rhombohedral CdHgSeTe (R3m, #160), Br(Se), substituted fraction x = 1/7; LDA (remark: doubtful: it includes the strain energy of another functional's geometry); ΔE_sub 0.00 eV